Relaxed structures from a DFT study of interstitial C in InAlP2 (P-4m2)

They can include metastable forms and reference structures, such as a clean host or a free molecule. Learned potentials proposed many of the starting structures, and made any amorphous part.

A periodic cell (Al12CIn12P24, charge +3, atomic moments summing to 0.5 μB), relaxed in r2SCAN with forces of up to 0.25 eV/Å left:
49
Lattice="-4.0164 -8.0328 -5.6938 4.0164 -8.0328 5.6938 -8.0328 4.0164 5.6938" pbc="T T T"
Al -2.019 -10.067 -2.858
Al -6.021 -6.055 -2.831
P -6.053 -4.026 -1.579
P -2.072 -8.135 -1.513
P -6.042 -8.043 -1.545
P -2.013 -4.328 -1.469
P -2.017 -11.977 -1.448
In -4.075 -8.014 0.034
In -8.073 -4.08 -0.008
In -4.081 -4.015 0.002
P -0.018 -14.118 1.545
P -8.067 -6.064 1.545
P -8.036 -2.083 1.54
P -4.026 -2.032 1.549
P -0.047 -2.022 1.542
P -4.083 -10.026 1.565
P -4.072 -6.003 1.557
P -0.061 -5.969 1.613
P 0.051 -9.717 1.812
Al -6.072 -6.022 2.839
Al 1.955 -5.819 2.809
Al -10.032 -2.2 2.82
Al -6.034 -2.053 2.842
Al -6.081 -10.052 2.878
Al -2.101 -5.953 2.865
Al -2.037 -2.004 2.867
Al -2.206 -10.015 2.968
C 1.212 -9.16 2.953
P 1.739 -7.935 4.029
P -6.07 -12.088 4.114
P -6.027 -8.02 4.143
P -2.049 -7.988 4.121
P -6.011 -0.05 4.135
P -6.04 -4.04 4.157
P -2.063 -3.987 4.175
In 3.965 -8.098 5.633
In -8.066 -3.787 5.591
In -7.973 -8.105 5.709
In -4.029 -8.147 5.675
In -4.066 -4.002 5.723
In -0.063 -3.987 5.713
In -7.985 0 5.687
In -4.017 -0.032 5.703
In -0.23 -8.019 5.836
P -3.839 -6.104 7.159
P 0.041 -5.987 7.251
P -4.066 -2.024 7.295
Al -5.597 -6.656 8.482
Al -1.932 -6.081 8.566

A periodic cell (Al12CIn12P24, atomic moments summing to 1 μB), relaxed in r2SCAN with forces of up to 0.14 eV/Å left:
49
Lattice="-4.0164 -8.0328 -5.6938 4.0164 -8.0328 5.6938 -8.0328 4.0164 5.6938" pbc="T T T"
Al -5.879 -5.826 -2.83
P -2.002 -12.015 -1.562
P -1.959 -7.989 -1.602
P -2.021 -3.991 -1.583
C -5.566 -7.217 -1.546
P -6.258 -8.744 -1.238
In -3.943 -7.819 -0.057
In -3.979 -11.983 0.04
In -8.024 -3.981 -0.03
In -4.042 -3.956 -0.05
In -0.028 -3.981 -0.025
P 0.065 -13.966 1.477
P 0.014 -9.982 1.522
P -4.01 -9.903 1.499
P -8.018 -5.991 1.534
P 0.003 -5.987 1.537
P -7.998 -1.98 1.53
P -4.011 -1.99 1.531
P 0.007 -1.973 1.536
P -3.983 -5.916 1.572
Al -2.01 -2.28 2.75
Al -6.002 -9.982 2.83
Al -2.005 -9.932 2.807
Al -10.033 -5.997 2.839
Al -5.998 -5.979 2.828
Al -10.006 -1.967 2.799
Al -6.002 -1.983 2.836
Al -1.983 -6.057 2.853
Al 1.966 -6.029 2.899
P -6.019 -11.998 4.128
P -2.017 -11.878 4.111
P -5.989 -7.973 4.11
P -5.996 -3.978 4.128
P -6.053 0.037 4.117
P -1.977 -8.006 4.163
P 1.987 -8.031 4.167
P -1.972 -4.14 4.184
In -7.998 -7.953 5.641
In -8.036 -11.992 5.682
In -3.998 -7.995 5.687
In 0.02 -7.971 5.744
In -8 -3.965 5.67
In -4.004 -4 5.701
In -4.233 -0.054 5.853
P -3.995 -6.003 7.255
P 0.079 -5.966 7.301
P -4.068 -2.058 7.35
Al -6.021 -5.994 8.528
Al -1.968 -5.97 8.537

A periodic cell (Al12CIn12P24, atomic moments summing to 1 μB), relaxed in r2SCAN with forces of up to 0.24 eV/Å left:
49
Lattice="-4.0164 -8.0328 -5.6938 4.0164 -8.0328 5.6938 -8.0328 4.0164 5.6938" pbc="T T T"
Al -2.037 -10.032 -2.827
Al -2.055 -5.993 -2.836
Al -6.15 -5.842 -2.796
P -2.013 -12.041 -1.554
P -1.998 -8.015 -1.556
P -2.029 -3.993 -1.551
C -6.426 -7.239 -1.516
P -6.036 -3.899 -1.494
P -5.832 -8.812 -1.241
In -0.042 -16.04 0.028
In -0.019 -12.063 0.029
In -8.091 -7.852 -0.019
In -8.063 -3.951 0.016
In -4.025 -4.047 0.006
In -3.845 -8.135 0.15
P 0.001 -6.036 1.534
P -4.019 -2.029 1.544
P 0.012 -2.045 1.503
P -0.08 -14.051 1.611
P -0.009 -10.032 1.552
P -4.033 -6.059 1.555
P -8.063 -5.934 1.603
P -8.069 -1.964 1.576
P -3.982 -10.13 1.656
Al -1.992 -2.323 2.725
Al 1.992 -10.017 2.848
Al -2.005 -6.123 2.838
Al -6.031 -2.008 2.834
Al -6.047 -10.021 2.861
Al -1.981 -10.017 2.896
Al -6.037 -6.025 2.86
P 1.996 -8.01 4.136
P -2.022 -4.183 4.136
P -6.01 -4.007 4.123
P -6.034 0.015 4.089
P -6.066 -12.025 4.163
P -6.047 -8.02 4.159
P -2.008 -8.049 4.183
In -8.02 -0.032 5.648
In -4.037 -7.994 5.711
In 0.017 -8.019 5.716
In -8.003 -4.022 5.679
In -4.018 -3.959 5.696
In -0.011 -4.013 5.673
P -4.046 -5.975 7.244
P -0.056 -5.985 7.224
P -4.019 -1.92 7.209
Al -2.042 -5.984 8.532
Al -6.017 -1.992 8.524

A periodic cell (Al12CIn12P24, charge -1, atomic moments summing to 0.5 μB), relaxed in r2SCAN with forces of up to 0.26 eV/Å left:
49
Lattice="-4.0164 -8.0328 -5.6938 4.0164 -8.0328 5.6938 -8.0328 4.0164 5.6938" pbc="T T T"
In -4.069 -8.054 -5.569
Al -2.021 -10.047 -2.792
Al -2.017 -6.039 -2.831
Al -6.061 -5.988 -2.612
P -6.096 -3.892 -1.563
P -2.004 -12.057 -1.508
P -2.126 -8.034 -1.506
P -1.984 -4.041 -1.545
C -6.042 -7.386 -1.178
In -4.069 -4.098 -0.09
In -0.068 -8.055 0.006
In -7.852 -7.853 0.018
In -4.248 -7.9 -0.022
In -8.047 -3.967 0.044
In -0.002 -12.082 0.072
In -3.996 -12.026 0.073
P -4.071 -9.955 1.527
P -4.02 -2.163 1.463
P 0.088 -2.171 1.482
P -0.021 -10.039 1.585
P 0.007 -6.052 1.563
P -4.012 -5.99 1.619
P -8.02 -1.975 1.605
P -0.049 -14.06 1.658
P -8.038 -5.932 1.657
Al -1.959 -2.527 2.65
Al -2.052 -9.964 2.848
Al -5.958 -2.032 2.836
Al -6.033 -10.033 2.886
Al 1.989 -10.036 2.896
Al -1.995 -6.104 2.885
Al -6.014 -5.995 2.91
P -2.268 -0.364 3.099
P -5.868 -0.018 4.112
P -6.066 -12.03 4.21
P -6.03 -8.021 4.194
P -1.974 -8.047 4.214
P 2.008 -8.021 4.185
P -1.998 -4.194 4.241
P -6.044 -3.994 4.196
In -7.907 -0.105 5.596
In -4.005 -8.004 5.736
In -4.038 -3.978 5.746
In 0.056 -8.019 5.833
P -3.989 -1.922 7.231
P -4.035 -5.994 7.299
P 0.01 -5.962 7.333
Al -2.006 -5.994 8.577
Al -6.006 -2.002 8.552

A periodic cell (Al12CIn12P24, charge +4), relaxed in r2SCAN with forces of up to 0.51 eV/Å left:
49
Lattice="-4.0164 -8.0328 -5.6938 4.0164 -8.0328 5.6938 -8.0328 4.0164 5.6938" pbc="T T T"
Al -2.02 -10.087 -2.832
Al -6.019 -6.037 -2.835
P -2.045 -8.07 -1.56
P -2.049 -4.079 -1.559
P -6.059 -4.029 -1.562
P -1.997 -12.074 -1.516
P -6.058 -8.001 -1.53
In -4.066 -3.979 -0.053
In -4.041 -8.071 -0.022
In -8.027 -8.014 0.047
In -8.046 -4.042 -0.004
In -11.968 -4.095 0.067
P 0.06 -10.154 1.532
P -4.025 -10.058 1.525
P -4.2 -6.003 1.453
P -8.022 -2.04 1.539
P 0.005 -14.125 1.576
P -8.096 -6.014 1.563
P -4.068 -2.051 1.567
P -0.049 -2.087 1.647
P 0.049 -6.271 1.722
Al -1.993 -10.262 2.657
C -0.941 -7.049 2.808
Al -6.12 -6.006 2.835
Al -10.033 -2.059 2.837
Al -5.983 -10.105 2.866
Al -2.47 -5.646 2.879
Al -6.059 -2.006 2.865
Al -2.084 -1.942 2.884
P -1.76 -8.01 3.905
P -5.987 -8.047 4.073
P -6.003 -4.012 4.144
P -6.021 -12.09 4.153
P 2.08 -8.127 4.193
P -2.059 -3.878 4.249
P -6.016 -0.046 4.192
In -8.046 -4.308 5.535
In -8.077 0.176 5.574
In -7.976 -8.168 5.668
In 0.015 -4.067 5.707
In -4.074 -3.987 5.777
In -4.257 -8.01 5.865
In 0.234 -8.04 5.863
P -3.985 -6.004 7.285
P -0.012 -6.023 7.283
P -3.981 -1.989 7.28
Al -5.996 -6.082 8.558
Al -1.996 -6.066 8.594
Al -5.782 -2.063 8.751

A periodic cell (Al12CIn12P24, charge +3, atomic moments summing to 0.5 μB), relaxed in r2SCAN with forces of up to 0.18 eV/Å left:
49
Lattice="-4.0164 -8.0328 -5.6938 4.0164 -8.0328 5.6938 -8.0328 4.0164 5.6938" pbc="T T T"
P -3.957 -6.386 -3.926
C -3.458 -8.026 -3.262
Al -6.11 -6.053 -2.759
P -2.277 -8.015 -1.853
P -2.014 -12.164 -1.505
P -6.088 -8.028 -1.477
P -6.025 -4.021 -1.545
P -2.036 -3.905 -1.506
In -4.083 -8.024 0.046
In -8.025 -4.019 0.027
In -4.059 -4.008 0.039
P -3.99 -10.052 1.521
P -0.033 -10.137 1.533
P -7.981 -6.039 1.547
P -0.025 -5.938 1.534
P -7.965 -1.972 1.513
P -3.999 -6.019 1.554
P -4.005 -1.996 1.559
P 0.067 -1.635 1.771
Al -5.996 -10.058 2.784
Al -5.999 -6.054 2.838
Al -6.002 -1.984 2.837
Al -2.038 -10.061 2.86
Al -9.873 -6.198 2.886
Al -2.025 -6.019 2.855
Al -2.08 -1.967 2.934
Al -9.865 -1.816 2.858
P -5.932 -12.058 4.076
P -5.942 -8.079 4.099
P -1.968 -8.037 4.095
P 1.888 -8.047 4.051
P -6.017 -4.019 4.092
P -1.993 -4.014 4.119
P -5.971 0.037 4.112
In -7.945 -8.031 5.559
In -7.976 -0.014 5.559
In -3.944 -8.012 5.654
In -0.031 -8.039 5.713
In -3.992 -4.017 5.673
In -0.029 -4.026 5.708
In -4.042 -0.022 5.744
In -7.787 -4.022 5.829
P -4.003 -6.024 7.209
P 0.017 -6.031 7.224
P -4.014 -2.036 7.24
Al -6.006 -6.02 8.472
Al -1.989 -6.022 8.481
Al -6.011 -2.03 8.494
In -4.036 -4.015 11.016

A periodic cell (Al24CIn24P48, charge +2), relaxed in r2SCAN with forces of up to 0.19 eV/Å left:
97
Lattice="0 8.0328 11.3876 8.0328 -12.0491 0 8.0328 12.0491 0" pbc="T T T"
In 8.021 -8.03 0
In 4.03 0.012 0.009
In 4.051 4.019 0.017
In 8.041 12.035 0
In 7.917 7.958 0.151
P 3.747 6.141 1.42
P 8.064 -10.041 1.541
P 7.943 -6.012 1.528
P 12.018 -1.953 1.533
P 8.14 1.923 1.511
P 12.091 2.03 1.532
P 12.052 6.036 1.528
P 4.004 -1.992 1.559
P 8.021 -2.02 1.553
P 4.075 2.033 1.579
P 8.001 10.04 1.589
P 8.024 5.725 1.75
Al 6.141 1.851 2.749
Al 6.011 -2.018 2.845
Al 10.022 -1.996 2.847
Al 2.031 2.014 2.842
Al 10.119 1.961 2.848
Al 14.091 2.076 2.835
Al 5.449 6.673 2.832
Al 5.975 10.232 2.839
Al 5.991 -5.994 2.865
Al 9.888 -5.982 2.853
C 6.753 5.275 2.892
Al 10.18 5.95 2.946
Al 10.032 10.044 2.852
P 6.333 3.97 3.978
P 2.01 0.007 4.135
P 2.043 4.047 4.103
P 14.105 4.058 4.144
P 10.017 8.01 4.124
P 6.005 -4.001 4.155
P 9.996 -3.994 4.155
P 6.033 -0.027 4.157
P 10.059 -0.012 4.161
P 14.052 0.123 4.163
P 10.154 3.948 4.176
P 5.907 8.359 4.277
In 4.126 4.111 5.552
In 7.997 -4.003 5.724
In 4.008 0.036 5.69
In 8.047 -0.022 5.696
In 12.055 0.023 5.715
In 0.051 4.031 5.694
In 8.024 8.05 5.674
In 12.035 8.044 5.699
In 8.04 12.078 5.689
In 8.241 3.976 5.787
In 12.157 4.006 5.75
In 3.878 8.107 5.809
P 4.041 2.101 7.164
P 3.988 6.019 7.236
P 7.994 6.045 7.207
P 12.058 6.036 7.247
P 8.027 10.061 7.228
P 12.053 10.068 7.226
P 8.044 14.077 7.246
P 8.035 -6.024 7.253
P 8.034 -2 7.271
P 8.034 1.969 7.266
P 12.067 2.007 7.285
P 3.992 10.105 7.315
Al 6.018 -1.997 8.542
Al 6.001 2.034 8.527
Al 5.992 6.033 8.527
Al 10.024 6.053 8.491
Al 6.032 10.047 8.547
Al 10.044 10.053 8.503
Al 10.057 14.118 8.511
Al 10.02 -1.982 8.594
Al 10.052 2.012 8.559
Al 1.974 5.997 8.584
Al 14.069 6.035 8.554
Al 6.048 14.07 8.556
P 6.03 0.022 9.812
P 5.985 4.035 9.823
P 9.954 4.058 9.779
P 2.025 8.031 9.85
P 6.026 8.035 9.828
P 10.055 8.047 9.789
P 14.07 8.041 9.835
P 10.101 12.082 9.779
P 10.051 0.028 9.88
P 14.043 4.018 9.866
P 6.053 12.065 9.857
P 9.948 16.037 9.93
In 11.954 4.153 11.28
In 8.062 7.956 11.329
In 8.11 11.885 11.298
In 3.987 4.047 11.386
In 7.985 4.026 11.376
In 12.05 8.072 11.356
In 12.077 12.061 11.374

A periodic cell (Al24CIn24P48, atomic moments summing to 1 μB), relaxed in r2SCAN with forces of up to 0.12 eV/Å left:
97
Lattice="0 8.0328 11.3876 8.0328 -12.0491 0 8.0328 12.0491 0" pbc="T T T"
In 4.012 0.022 0.032
In 12.078 0.038 0.025
In 4.009 4.003 0.021
In 12.078 3.99 0.016
P 7.641 -10.041 0.802
P 8.039 -6.029 1.525
P 4.024 -2.01 1.541
P 8.04 -1.99 1.546
P 12.059 -2.001 1.536
P 4.023 6.035 1.532
P 8.04 6.015 1.517
P 12.06 6.028 1.528
P 8.04 10.054 1.533
P 3.914 2.014 1.595
P 8.027 2.012 1.551
P 12.161 2.016 1.617
C 8.106 -10.034 2.438
Al 6.023 -6.022 2.829
Al 10.053 -6.022 2.828
Al 6.029 -2 2.84
Al 10.05 -2.002 2.835
Al 5.987 2.017 2.828
Al 10.07 2.011 2.821
Al 6.035 6.031 2.821
Al 10.045 6.028 2.816
Al 6.024 10.048 2.837
Al 10.054 10.048 2.837
Al 1.927 2.012 3.038
Al 14.217 2.01 3.017
P 6.032 -4.013 4.12
P 10.044 -4.014 4.12
P 6.027 0.011 4.126
P 10.049 0.006 4.122
P 6.041 4.028 4.115
P 10.036 4.022 4.104
P 6.039 8.033 4.12
P 10.035 8.031 4.114
P 2.038 -0.053 4.197
P 14.055 -0.047 4.192
P 2.038 4.08 4.187
P 14.065 4.071 4.178
In 8.038 -4.023 5.674
In 4.045 -0.011 5.708
In 8.04 0.019 5.665
In 12.035 -0.011 5.7
In 0.015 4.036 5.708
In 8.044 4.037 5.67
In 12.03 4.026 5.654
In 4.052 4.053 5.678
In 4.026 8.043 5.666
In 8.039 8.044 5.687
In 12.044 8.031 5.662
In 8.045 12.019 5.716
P 8.034 -2.003 7.212
P 3.995 2.036 7.196
P 8.039 2.027 7.214
P 12.071 2.026 7.204
P 4.051 6.042 7.224
P 8.034 6.039 7.238
P 12.009 6.013 7.198
P 4.022 10.032 7.239
P 12.042 10.025 7.231
P 8.035 14.051 7.239
P 8.036 -6.011 7.25
P 8.033 10.023 7.27
Al 6.02 -2.007 8.492
Al 10.039 -2.005 8.501
Al 5.993 2.067 8.462
Al 10.069 2.05 8.481
Al 2.043 6.006 8.496
Al 6.033 6.046 8.545
Al 10.039 6.042 8.539
Al 14.013 5.987 8.466
Al 10.044 10.035 8.548
Al 6.027 14.054 8.533
Al 10.044 14.053 8.532
Al 6.022 10.034 8.551
P 10.111 0.037 9.747
P 5.943 0.06 9.705
P 13.974 7.986 9.716
P 2.019 4.018 9.818
P 6.037 4.03 9.822
P 10.046 4.027 9.822
P 14.061 4.018 9.816
P 2.082 8.014 9.764
P 6.01 12.046 9.835
P 10.066 12.045 9.836
P 6.02 8.041 9.857
P 10.063 8.039 9.852
In 8.017 0.233 11.11
In 8.019 19.849 11.112
In 4.027 4.022 11.368
In 8.042 4.042 11.383
In 12.057 4.027 11.368
In 8.042 8.05 11.381
In 8.038 12.033 11.363
In 8.042 16.06 11.37

A periodic cell (Al24CIn24P48, charge -2), relaxed in r2SCAN with forces of up to 0.11 eV/Å left:
97
Lattice="0 8.0328 11.3876 8.0328 -12.0491 0 8.0328 12.0491 0" pbc="T T T"
In 12.036 -4.013 0
In 3.847 0.187 0.03
In 4.008 4.032 0.021
P 8.027 -6.003 1.545
P 8.037 -1.998 1.535
P 12.052 -2.005 1.543
P 3.995 -1.95 1.479
P 8.069 1.977 1.521
P 12.046 1.987 1.507
P 8.034 6.029 1.537
P 12.039 6.055 1.518
P 8.058 10.095 1.46
P 8.023 -10.005 1.568
P 4.016 6.044 1.573
P 4.073 2.103 1.671
Al 6.011 -6 2.826
Al 6.007 -2.006 2.806
Al 2 2.019 2.841
Al 10.053 1.985 2.836
Al 14.045 1.999 2.802
Al 10.041 6.022 2.834
Al 6.059 10.037 2.798
Al 10.037 10.031 2.793
Al 10.029 -6.009 2.859
Al 10.039 -2.01 2.853
Al 6.102 1.996 2.856
Al 6.034 6.054 2.851
P 6.054 -4.003 4.136
P 2.019 -0.02 4.113
P 6.071 -0.026 4.147
P 14.068 -0.006 4.096
P 1.982 4.005 4.118
P 6.128 4.007 4.083
P 10.037 4.007 4.124
P 13.991 4.005 4.065
P 10.035 8.034 4.121
P 5.984 8.059 4.145
P 10.047 -4.012 4.164
P 10.061 -0.007 4.157
In 4.082 3.891 5.529
In 15.987 3.915 5.594
In 8.069 -0.062 5.742
In 4.035 -0.046 5.66
In 12.096 -0.02 5.705
In 8.051 4.034 5.72
In 12.041 4.023 5.676
In 8.01 8.01 5.668
In 12.059 8.023 5.658
In 8.034 11.995 5.655
In 8.069 -4.041 5.757
In 3.969 8.009 5.805
P 7.923 -6.169 7.136
P 4.063 5.82 7.074
P 4.021 1.957 7.201
P 8.036 2 7.236
P 12.049 2.024 7.223
P 12.023 6.027 7.227
P 8.027 10.007 7.233
P 12.064 10.009 7.231
P 8.013 13.999 7.207
P 8.093 -2.049 7.327
P 7.989 6.038 7.267
P 3.996 10.071 7.285
Al 1.958 5.625 8.277
Al 6.046 -2.042 8.533
Al 6.016 1.987 8.525
Al 10.045 2.058 8.537
Al 5.912 6.036 8.534
Al 10.015 6.04 8.521
Al 14.033 5.988 8.518
Al 6.007 10.02 8.539
Al 10.043 9.991 8.513
Al 10.032 13.928 8.493
Al 6.014 14.03 8.53
Al 10.063 -2.072 8.777
P 2.684 7.604 8.901
P 6.035 -0.018 9.829
P 10.058 0.1 9.837
P 6.011 4.007 9.81
P 14.039 3.99 9.827
P 10.033 4.053 9.827
P 10.064 8.015 9.826
P 14.154 7.992 9.811
P 6.023 12.035 9.845
P 10.047 11.97 9.826
P 10.011 15.877 9.802
P 5.927 8.037 9.867
C 2.046 8.664 10.247
In 3.991 4.061 11.332
In 7.996 8.024 11.324
In 12.113 8.011 11.341
In 0.227 8.157 11.282
In 8.059 0.014 11.382
In 8.014 4.031 11.373
In 8.036 12.041 11.385
In 12.059 12.056 11.375
In 8.025 16.069 11.366

A periodic cell (Al24CIn24P48, charge -1, atomic moments summing to 0.5 μB), relaxed in r2SCAN:
97
Lattice="0 8.0328 11.3876 8.0328 -12.0491 0 8.0328 12.0491 0" pbc="T T T"
In 12.048 -4.026 0.003
In 8.025 8.027 0.005
In 3.898 -0.013 0.218
In 8.121 0.01 0.193
P 8.015 -10.046 1.526
P 8.019 -6.019 1.522
P 12.053 2 1.529
P 4.02 5.996 1.522
P 8.019 5.997 1.524
P 12.051 6.022 1.526
P 3.984 -2.091 1.615
P 8.045 -2.07 1.598
P 12.046 -2.015 1.551
P 3.966 2.08 1.633
P 8.071 2.083 1.631
P 8.022 10.037 1.554
Al 6.019 -6.034 2.834
Al 10.035 -6.025 2.812
Al 14.05 2.001 2.834
Al 6.018 6.027 2.836
Al 10.033 6.024 2.816
Al 6.018 -2.029 2.868
Al 10.052 -2.03 2.87
Al 1.959 2.034 2.861
Al 6.018 2.013 2.859
Al 10.076 2.031 2.866
Al 6.016 10.036 2.859
Al 10.008 10.014 2.878
P 10.045 -4.039 4.135
P 2.007 0.007 4.127
P 6.022 -0.01 4.141
P 10.04 0.003 4.134
P 14.054 0.005 4.142
P 1.954 4.033 4.125
P 6.022 4.017 4.136
P 10.088 4.031 4.126
P 14.052 4.013 4.134
P 10.019 8.007 4.142
P 6.022 -4.039 4.15
P 6.018 8.025 4.153
In 3.976 3.968 5.632
In 8.065 3.965 5.633
In 8.039 -4.025 5.688
In 4.006 -0.013 5.689
In 8.036 -0.015 5.692
In 12.041 0.017 5.693
In 12.059 4.044 5.706
In 16.048 4.046 5.703
In 4.002 8.017 5.711
In 8.029 8.012 5.722
In 12.033 8.025 5.685
In 8.042 12.074 5.684
P 8.035 -2.023 7.245
P 4.007 1.998 7.231
P 8.032 1.994 7.234
P 12.046 2.03 7.234
P 3.942 5.948 7.16
P 8.088 5.942 7.167
P 12.045 10.028 7.24
P 3.976 10.054 7.206
P 8.076 10.064 7.196
P 8.028 14.082 7.23
P 8.022 -6.009 7.263
P 12.045 6.042 7.264
Al 6.012 6.04 8.334
Al 6.031 9.835 8.419
Al 6.02 -1.994 8.527
Al 10.05 -2.015 8.542
Al 6.018 2.038 8.529
Al 10.041 1.997 8.531
Al 2.009 6.007 8.54
Al 10.021 6.013 8.541
Al 10.029 10.039 8.534
Al 10.03 14.047 8.529
Al 6.022 14.09 8.543
Al 14.049 6.053 8.551
C 6.038 7.884 8.813
P 6.027 12.039 9.704
P 6.022 0.019 9.816
P 10.05 -0.008 9.833
P 1.999 4.001 9.835
P 10.041 4.004 9.831
P 14.054 4.048 9.834
P 6.017 4.08 9.78
P 2.047 8.017 9.847
P 9.989 8.025 9.847
P 14.052 8.057 9.836
P 10.03 12.042 9.832
P 5.997 8.601 10.432
In 8.011 4.018 11.348
In 4.084 12.015 11.324
In 7.967 12.021 11.326
In 8.032 -0.001 11.368
In 4.028 4.01 11.353
In 0.009 8.021 11.371
In 12.027 8.019 11.37
In 12.044 12.045 11.369

A periodic cell (Al24CIn24P48, charge +1, atomic moments summing to 0.5 μB), relaxed in r2SCAN:
97
Lattice="0 8.0328 11.3876 8.0328 -12.0491 0 8.0328 12.0491 0" pbc="T T T"
In 8.013 -8.036 0.003
In 3.986 -3.992 0.001
In 4.018 0.011 0.004
In 4.045 4.023 0.03
In 8.034 12.019 0.01
In 7.933 7.906 0.172
P 3.724 6.14 1.433
P 8.048 -10.05 1.546
P 7.926 -6.018 1.532
P 8.01 -2.021 1.548
P 12.007 -1.952 1.539
P 8.109 1.931 1.506
P 12.069 2.032 1.539
P 12.045 6.038 1.539
P 3.992 -1.995 1.559
P 4.052 2.019 1.568
P 7.992 10.019 1.59
P 8.083 5.717 1.723
Al 6.002 -2.021 2.846
Al 6.107 1.894 2.772
Al 2.02 2.019 2.841
Al 14.073 2.071 2.84
Al 5.965 10.216 2.844
Al 5.979 -6.004 2.867
Al 9.87 -5.982 2.855
Al 10.006 -1.993 2.85
Al 10.082 1.983 2.85
C 6.778 5.28 2.863
Al 10.14 5.966 2.927
Al 5.441 6.613 2.857
Al 10.02 10.038 2.86
P 6.349 3.957 3.977
P 2.002 0.008 4.136
P 6.026 -0.028 4.147
P 2.04 4.049 4.109
P 10.016 8.015 4.142
P 5.996 -4.008 4.158
P 9.98 -3.992 4.16
P 10.043 -0.004 4.159
P 14.041 0.113 4.167
P 10.139 3.963 4.187
P 14.098 4.049 4.155
P 5.883 8.341 4.275
In 4.155 4.111 5.529
In 7.985 -4.005 5.729
In 4.009 0.03 5.688
In 8.031 -0.014 5.699
In 12.04 0.023 5.718
In 0.048 4.025 5.697
In 12.13 4.002 5.744
In 8.003 8.037 5.669
In 12.027 8.037 5.707
In 8.033 12.072 5.694
In 8.174 3.972 5.767
In 3.866 8.107 5.813
P 4.046 2.103 7.155
P 3.985 6.011 7.23
P 7.996 6.036 7.212
P 8.015 10.052 7.228
P 12.05 10.061 7.228
P 8.026 -6.029 7.257
P 8.023 -1.998 7.272
P 8.038 1.97 7.276
P 12.062 2.006 7.29
P 12.057 6.027 7.257
P 3.982 10.104 7.318
P 8.038 14.072 7.251
Al 6.01 -2.001 8.549
Al 6.004 2.029 8.526
Al 5.992 6.034 8.523
Al 10.017 6.051 8.495
Al 10.038 10.053 8.502
Al 10.062 14.111 8.507
Al 10.009 -1.986 8.598
Al 10.044 2.006 8.564
Al 1.974 5.988 8.579
Al 14.062 6.023 8.566
Al 6.023 10.049 8.555
Al 6.038 14.064 8.568
P 6.018 0.018 9.819
P 5.982 4.034 9.821
P 9.957 4.054 9.786
P 2.011 8.02 9.845
P 6.017 8.031 9.827
P 10.043 8.046 9.793
P 14.061 8.035 9.844
P 10.093 12.075 9.767
P 10.046 0.021 9.885
P 14.049 4.01 9.884
P 6.045 12.057 9.862
P 9.949 16.032 9.926
In 11.955 4.146 11.295
In 8.048 7.975 11.343
In 8.107 11.933 11.314
In 7.981 4.021 11.377
In 12.035 8.074 11.362
In 12.056 12.065 11.377

A periodic cell (Al12CIn12P24, charge +2), relaxed in r2SCAN with forces of up to 0.21 eV/Å left:
49
Lattice="-4.0164 -8.0328 -5.6938 4.0164 -8.0328 5.6938 -8.0328 4.0164 5.6938" pbc="T T T"
C -4.017 -8.026 -4.531
P -4.009 -6.38 -3.972
Al -1.907 -9.999 -2.679
Al -6.116 -6.063 -2.696
P -2.026 -12.101 -1.588
P -2.043 -3.973 -1.56
P -6.013 -4.014 -1.528
P -6.067 -8.02 -1.419
P -1.98 -8.012 -1.45
In -4 -12.053 -0.009
In -8.033 -4.018 0.045
In -4.022 -4.021 0.044
In -0.021 -3.761 -0.021
In -4.005 -7.994 0.056
P -0.043 -10.193 1.433
P -0.06 -5.884 1.44
P -3.956 -10.04 1.499
P -8.035 -1.988 1.539
P -8.064 -6.007 1.587
P -4.037 -6.011 1.595
P -4.018 -1.996 1.579
P -0.018 -1.637 1.731
Al -5.964 -9.99 2.722
Al -1.982 -10.07 2.824
Al -2.002 -6.009 2.828
Al -6.047 -6.031 2.878
Al -6.045 -1.994 2.871
Al -9.904 -2.028 2.992
Al -2.125 -1.956 3.006
P 1.767 -8.066 3.821
P -5.783 -12.061 3.886
P -6.026 -8.079 4.121
P -1.967 -8.046 4.088
P -6.031 -4.01 4.138
P -1.985 -4.016 4.137
P -6.035 0.046 4.132
In -3.984 -8.051 5.62
In -8.039 -8.287 5.657
In 0.018 -8.079 5.676
In -7.98 -4.018 5.744
In -4.016 -4.022 5.668
In -4.094 0.018 5.755
P -3.985 -6.053 7.182
P 0.096 -6.066 7.173
P -4.022 -2.024 7.226
Al -6.067 -6.125 8.36
Al -1.928 -6.091 8.401
Al -6.1 -1.951 8.386
In -4.028 -4.037 10.395

A periodic cell (Al12CIn12P24, atomic moments summing to 1 μB), relaxed in r2SCAN with forces of up to 0.32 eV/Å left:
49
Lattice="-4.0164 -8.0328 -5.6938 4.0164 -8.0328 5.6938 -8.0328 4.0164 5.6938" pbc="T T T"
Al -5.985 -6.035 -2.832
P -1.982 -4.189 -1.553
P -5.962 -4.016 -1.565
P -1.975 -11.94 -1.488
P -1.963 -8.057 -1.505
P -5.999 -8.031 -1.537
In -4.004 -11.993 0.016
In -8.003 -8.05 0.027
In -3.992 -8.004 0.019
In -7.957 -4.026 -0.013
In -3.973 -3.972 0.012
In -11.827 -4.126 0.153
P -0.022 -5.984 1.521
P -7.991 -2.028 1.541
P -3.988 -1.938 1.528
P 0.033 -14.097 1.556
P 0.042 -10.068 1.562
P -4.013 -10.007 1.577
P -7.997 -6.021 1.553
P -4.003 -5.989 1.56
P 0.082 -2.106 1.662
Al -1.977 -10.05 2.84
Al -1.998 -5.987 2.844
Al -9.994 -2.112 2.847
Al -5.981 -2.003 2.841
Al -6.032 -10.016 2.861
Al -9.965 -6.009 2.901
Al -6 -6.008 2.854
Al 1.916 -5.834 2.879
Al -1.989 -1.997 2.857
P -5.969 -12.041 4.137
P -6.001 -8.018 4.147
P -1.975 -8.026 4.093
C 1.641 -7.26 4.113
P -6 -4.003 4.146
P -5.983 0.003 4.142
P -2.008 -3.995 4.168
P 2.231 -8.814 4.488
In -7.995 -8.066 5.707
In -3.964 -8.069 5.658
In -0.015 -7.884 5.673
In -7.975 -4.014 5.73
In -4.018 -3.998 5.728
In -8 0.004 5.668
P -3.961 -6.065 7.208
P 0.027 -5.957 7.287
P -4.054 -2.002 7.303
Al -5.961 -6.332 8.444
Al -1.983 -6.026 8.555
